Calculations on a sheet of In6Se5S (Cm) (2 layers) with HSE06@PBE (remark: doubtful) yield an electron affinity of 4.45 eV.
Calculations on a two-dimensional (2D) nanosheet of TiSnF8 (Cmmm) (layer number N = 1) with LDA yield an electron affinity of 7.07 eV.
Calculations on a two-dimensional (2D) nanosheet of Sn2S3Se (Cm) (layer number N = 1) with r2SCAN+rVV10 (remark: doubtful) yield an electron affinity of 5.15 eV.
Calculations on the (11-20) wurtzite indium antimonide surface (film thickness 4.7 Å) with PW91 yield an electron affinity of 3.43 eV. As measured, InSb (zincblende, F-43m) has an electron affinity of 4.72 eV (300 K).
Calculations on the (10-11) CaZn2Sb2 surface (P-3m1) (film thickness 6.9 Å) with r²SCAN yield an electron affinity of 3.61 eV.
Calculations on the (010) surface of SnPb2S3 (Immm) (8.8 Å film) with LDA yield an electron affinity of 3.82 eV.
Calculations on the (110) chalcopyrite magnesium silicon nitride surface (I-42d) (film thickness 4.9 Å) with GGA-PBEsol yield an electron affinity of 3.05 eV.
With r2SCAN+rVV10, we obtain for a two-dimensional (2D) nanosheet of MgP2SnS6 (C2) (2 layers thick) an electron affinity of 3.79 eV.
Calculations on the (001) NaMnF4 surface (P21/c) (film thickness 8.4 Å) with GGA-PBE yield an electron affinity of 4.97 eV.
With GGA-PBE, we obtain for the (11-20) Mg2AsCl surface (R3m) (film thickness 10.9 Å) an electron affinity of 3.71 eV.
With rVV10, we obtain for a sheet of orthorhombic Bi2Se3 (Pnma) (1 layer) an electron affinity of 4.68 eV.
Calculations on the (11-20) InGaSb2 surface (P3m1) (film thickness 9.1 Å) with GGA-PBEsol yield an electron affinity of 3.90 eV.
With LDA, we obtain for a sheet of 3R-MoSe2 (R3m) (1 layer) an electron affinity of 4.01 eV.
With GGA-PBE, we obtain for the (010) barium diselenide surface (C2/c) (film thickness 4.8 Å) an electron affinity of 3.89 eV.
With GGA-PBEsol, we obtain for a (001)-oriented film of tin dioxide (~8 Å thick, outermost Sn replaced by Hf) an electron affinity of 3.45 eV.
Calculations on a (100)-oriented surface of byströmite (magnesium antimonate) (film thickness 7.0 Å) with GGA-PBE yield an electron affinity of 6.23 eV.